Calculated properties

monoclinic hafnia (space group P2_1/c), interstitial Li atom, net spin 1 μB at charge 0 and 0 μB at charge -1 | HISS (remark: one charge is never the lowest (negative U); the host also self-traps holes; such values missed their lab check) | vertical emission energy for radiative hole capture at charge state -1: 5.22 eV